DFT results

Co2Mn3O8 in Pmn2_1, No. 31 was studied in PBEsol+DMFT at 600 K, where its share of the density of states projected onto magnetic ions at the poorer edge of that gap equals 28 %.
Within r²SCAN+DMFT at 600 K, LiNiO2 in C2/m, No. 12 is found to have a share of the density of states projected onto magnetic ions at the poorer edge of that gap of 0.00 %.
Within PBEsol+DMFT at 600 K, BaFe2(P2O7)2 in P-1 is found to have a share of the density of states projected onto magnetic ions at the poorer edge of that gap of 48 %.
Within PBEsol+DMFT at 600 K, HfVI6 in R3 (double counting: following, bands: pbesol, kelvin: 600) is found to have a share of the density of states projected onto magnetic ions at the poorer edge of that gap of 15 %.